Computed values

compound; system; theory; remark; integrated IR absorption intensity per cell, polarised along the surface normal [km/mol]
(110)-oriented silicon with hydrogen surface termination outside the reaction site; band of the Ge-H stretch of GeH3 bonded to Ge (one mode per cell) at the reacting site before the step GeH3* → GeH* + H2(g) (at two bonded surface atoms (Ge-GeH3 and Ge-H)), cell area 1.3 nm²; rev-vdW-DF2; not checked against measurements; 0.1
a-SiO2 terminated by OH at an areal density of 4.1 nm⁻²; "band of the bend of OH bonded to Si (the highest in wavenumber of 3 such; one mode per cell) at the reacting site after the step O-H* + SiH3(NiPr2) → O-SiH3* + HNiPr2, cell area 1.5 nm²"; r2SCAN+rVV10; "not checked against measurements; one small patch, and a learned potential made the glass; the product may have lower forms"; 38